DFT results

When interstitial N in beta-Si3N4 (P63/m) (net spin 1 μB at charge 0 and 0 μB at charge -1, in a metastable form at charge -1) is calculated with hybrid DFT (HSE06) (remark: such values missed their lab check), the relaxation energy (charge 0, from the geometry of charge -1) is 0.99 eV, the Huang Rhys factor (charge 0, from the geometry of charge -1) is 12, the effective phonon energy (charge 0, along the 0/-1 configuration coordinate) is 75 meV, the relaxation energy (charge -1, from the geometry of charge 0) is 0.97 eV, the Huang Rhys factor (charge -1, from the geometry of charge 0) is 12 and the effective phonon energy (charge -1, along the 0/-1 configuration coordinate) is 72 meV.
We ran HISS on interstitial Zn in zinc-blende SiGe (F-43m) (an ordered alloy, net spin 0 μB at charge +2 and 1 μB at charge +1) (remark: such values missed their lab check) and found that its relaxation energy (charge +2, from the geometry of charge +1) is 0.01 eV, its Huang Rhys factor (charge +2, from the geometry of charge +1) is 0.51, its effective phonon energy (charge +2, along the +2/+1 configuration coordinate) is 27 meV, its relaxation energy (charge +1, from the geometry of charge +2) is 0.01 eV, its Huang Rhys factor (charge +1, from the geometry of charge +2) is 0.51 and its effective phonon energy (charge +1, along the +2/+1 configuration coordinate) is 27 meV.
When substitutional tellurium on the oxygen site in baddeleyite-type hafnium(IV) oxide (on the O site with 3 Hf neighbours at a mean 2.08 Å, net spin 1 μB at charge +1 and 0 μB at charge 0) is calculated with HISS (remark: it has rearranged away from the named sites; one charge is never the lowest (negative U); such values missed their lab check), the relaxation energy (charge +1, from the geometry of charge 0) is 1.04 eV, the Huang Rhys factor (charge +1, from the geometry of charge 0) is 37, the effective phonon energy (charge +1, along the +1/0 configuration coordinate) is 22 meV, the relaxation energy (charge 0, from the geometry of charge +1) is 1.20 eV, the Huang Rhys factor (charge 0, from the geometry of charge +1) is 42 and the effective phonon energy (charge 0, along the +1/0 configuration coordinate) is 24 meV.
When interstitial tantalum in 4H-carborundum (net spin 1 μB at charge +4 and 0 μB at charge +3) is calculated with hybrid DFT (HSE06) (remark: the same atoms are lower as another defect; an unsure charge correction; such values missed their lab check), the relaxation energy (charge +4, from the geometry of charge +3) is 0.43 eV, the Huang Rhys factor (charge +4, from the geometry of charge +3) is 16, the effective phonon energy (charge +4, along the +4/+3 configuration coordinate) is 22 meV, the relaxation energy (charge +3, from the geometry of charge +4) is 0.49 eV, the Huang Rhys factor (charge +3, from the geometry of charge +4) is 17 and the effective phonon energy (charge +3, along the +4/+3 configuration coordinate) is 24 meV.
When Cu on Si's site in diamond cubic Si (Fd-3m) (net spin 0 μB at charge -1 and 1 μB at charge -2) is calculated with DD-r2SCAN (remark: the spin is unsure; such values missed their lab check), the relaxation energy (charge -1, from the geometry of charge -2) is 0.10 eV, the Huang Rhys factor (charge -1, from the geometry of charge -2) is 4.5, the effective phonon energy (charge -1, along the -1/-2 configuration coordinate) is 22 meV, the relaxation energy (charge -2, from the geometry of charge -1) is 0.10 eV, the Huang Rhys factor (charge -2, from the geometry of charge -1) is 4.6 and the effective phonon energy (charge -2, along the -1/-2 configuration coordinate) is 22 meV.
When interstitial nitrogen in indium gallium zinc oxide (P2/m, no. 10) (with its cations ordered, net spin 0 μB at charge +3 and 1 μB at charge +2) is calculated with hybrid DFT (HSE06) (remark: an unsure charge correction; such values missed their lab check), the relaxation energy (charge +3, from the geometry of charge +2) is 1.36 eV, the Huang Rhys factor (charge +3, from the geometry of charge +2) is 41, the effective phonon energy (charge +3, along the +3/+2 configuration coordinate) is 30 meV, the relaxation energy (charge +2, from the geometry of charge +3) is 1.50 eV, the Huang Rhys factor (charge +2, from the geometry of charge +3) is 45 and the effective phonon energy (charge +2, along the +3/+2 configuration coordinate) is 30 meV.
We ran DFT (r2SCAN) on substitutional germanium on the zirconium site in monoclinic zirconium(IV) oxide (P21/c, no. 14) (net spin 0 μB at charge 0 and 1 μB at charge -1) (remark: one charge is never the lowest (negative U); such values missed their lab check) and found that its relaxation energy (charge 0, from the geometry of charge -1) is 1.74 eV, its Huang Rhys factor (charge 0, from the geometry of charge -1) is 43, its effective phonon energy (charge 0, along the 0/-1 configuration coordinate) is 37 meV and its effective phonon energy (charge -1, along the 0/-1 configuration coordinate) is 27 meV.
We ran DD-r2SCAN on substitutional arsenic on the oxygen site in beta-gallium sesquioxide (on the O site with 4 Ga neighbours at a mean 2.01 Å, net spin 1 μB at charge +4 and 0 μB at charge +3) (remark: it has rearranged away from the named sites; one charge is never the lowest (negative U); an unsure charge correction; such values missed their lab check) and found that its relaxation energy (charge +4, from the geometry of charge +3) is 1.70 eV and its relaxation energy (charge +3, from the geometry of charge +4) is 1.58 eV.